Formula & Space group & Functional & Theoretical band gap [eV] \\
\hline
monoclinic CaGe$_2$P$_2$ & C2/m, no. 12 & DFT (LDA) & 0.00 \\